According to r2SCAN+U, Co6Zn4MgO16 (Cm, No. 8) has a density of states effective mass for electrons of 3.9 m_e, a NC (300 K) of 1.9e+20 per cm³, a CB1–CB2 separation within the CBM spin channel of 0.29 eV, a ΔE from CBM to opposite-spin CBM of 0.56 eV, a hole effective mass of 11 m_e and a valence band DOS mass of 7.6 m_e.